Simulation summary

compound & space group & system & method & magnetization M [μ_B/atom] \\
\hline
TaMnCo$_2$ & Fm$\bar{3}$m & (110) face, 4.2 Å thick layer & r2SCAN meta-GGA & 1.27 \\